DFT results

When ordered Sn$_{0.5}$Ge$_{0.5}$N (P-6m2) is calculated with DFT (LDA), the formation energy per atom is 0.5 eV atom⁻¹. When Bi1 Li2 S4 Y1 (C2/m) is calculated with PET-MAD-S 1.6+D3(BJ) (machine-learned potential), the formation energy per atom is -1.6 eV atom⁻¹. We ran DFT-r2SCAN on Zr$_2$CH (R-3m) (remark: doubtful: it includes the strain energy of another functional's geometry) and found that its formation energy per atom is -0.8 eV atom⁻¹. When In1 Na1 O1 (P4/mmm) is calculated with MACE-MPA-0 (machine-learned potential), the formation energy per atom is -1.0 eV atom⁻¹. When ordered Zr$_{0.25}$Hf$_{0.75}$O$_2$ (C222) is calculated with DFT-PBEsol (remark: doubtful), the formation energy per atom is -3.5 eV atom⁻¹. When ordered Mg$_{0.25}$Cd$_{0.125}$Zn$_{0.625}$O (R3m) is calculated with DFT-PBE, the formation energy per atom is -1.6 eV atom⁻¹. When Cr3Ir20C6 (Fm-3m) is calculated with DFT-PBE, the formation energy per atom is 0.6 eV atom⁻¹. When C1 Cl1 Ga1 (P-3m1) is calculated with rev-vdW-DF2, the formation energy per atom is -0.2 eV atom⁻¹. When Nb2 O8 Ti1 W1 (Pm) is calculated with TPSS (remark: doubtful: it includes the strain energy of another functional's geometry), the formation energy per atom is -2.5 eV atom⁻¹. We ran RPBE on C1 Ge1 Na4 S6 (Cm) and found that its formation energy per atom is -0.7 eV atom⁻¹. When ordered ZnS$_{0.25}$Se$_{0.75}$ (Cm) is calculated with PBE+D3 (remark: doubtful: it includes the strain energy of another functional's geometry), the formation energy per atom is -0.7 eV atom⁻¹. We ran MACE-MPA-0 (machine-learned potential) on Mo1 Re1 Se4 (P-6m2) (remark: doubtful: it includes the strain energy of another functional's geometry) and found that its formation energy per atom is -0.4 eV atom⁻¹. We ran DFT-r2SCAN on CoCuAl (I4mm) (remark: doubtful: it includes the strain energy of another functional's geometry) and found that its formation energy per atom is -0.2 eV atom⁻¹. We ran DFT-PBEsol on SnGe4Si (P3m1) and found that its formation energy per atom is 0.1 eV atom⁻¹. We ran TPSS on As1 Ba1 I1 Pb1 (Pmm2) and found that its formation energy per atom is -0.7 eV atom⁻¹. When Bi5 Sb1 Se4 Te5 (Cm) is calculated with PBE+D3 (remark: doubtful: it includes the strain energy of another functional's geometry), the formation energy per atom is -0.3 eV atom⁻¹. When In2O3 (R-3c) is measured, the formation enthalpy is -925.92 kJ/mol (α, 298 K). When corundum-type In2O3 (R-3c) is calculated with DFT (LDA), the formation energy per atom is -1.9 eV atom⁻¹. We ran DFT-PBEsol on MgZrTa2O8 (Cm) (remark: doubtful: it includes the strain energy of another functional's geometry) and found that its formation energy per atom is -3.0 eV atom⁻¹. We ran DFT-PBE on Au1 Ni2 Sn1 (Amm2) and found that its formation energy per atom is 0.0 eV atom⁻¹. When K2 Nb1 O6 Sb1 (P4/mmm) is calculated with DFT-PBEsol, the formation energy per atom is -2.1 eV atom⁻¹. We ran revPBE on Cu1 Ir1 (R-3m) and found that its formation energy per atom is 0.1 eV atom⁻¹. When In2GaAlSb4 (Cm) is calculated with PET-MAD-S 1.6+D3(BJ) (machine-learned potential), the formation energy per atom is -0.2 eV atom⁻¹. We ran MACE-MPA-0 (machine-learned potential) on Al6 As1 Sb5 (Cm) and found that its formation energy per atom is -0.2 eV atom⁻¹. We ran PBE+D3(BJ) on Ta3 Te8 V1 (P3m1) and found that its formation energy per atom is -0.3 eV atom⁻¹. When Ca5 Fe2 O14 V3 (P1) is calculated with PBE+U, the formation energy per atom is -2.7 eV atom⁻¹. We ran DFT-PBE on Al3 N2 P1 (P3m1) and found that its formation energy per atom is -0.8 eV atom⁻¹. We ran r2SCAN+D3(BJ) on AlB5N5P (P3m1) and found that its formation energy per atom is -0.6 eV atom⁻¹. When YSc2In3N6 (C2) is calculated with DFT (LDA) (remark: doubtful: it includes the strain energy of another functional's geometry), the formation energy per atom is -1.1 eV atom⁻¹. We ran AM05 on ordered Ni$_2$Ge$_{0.5}$Si$_{0.5}$ (Pmn2$_1$) (remark: doubtful: it includes the strain energy of another functional's geometry) and found that its formation energy per atom is -0.5 eV atom⁻¹. When Si8C7Ge (Pm) is calculated with DFT-PBEsol (remark: doubtful: it includes the strain energy of another functional's geometry), the formation energy per atom is 0.0 eV atom⁻¹. In experiments on NiSi (Pnma), the formation enthalpy is -86.1 kJ/mol (298 K). We ran vdW-DF2 on nickel monosilicide (P6$_3$/mmc) (started as wurtzite) and found that its formation energy per atom is 0.0 eV atom⁻¹. We ran optB86b-vdW on Hf1 Se4 V1 (C2/m) (remark: doubtful: it includes the strain energy of another functional's geometry) and found that its formation energy per atom is -1.0 eV atom⁻¹.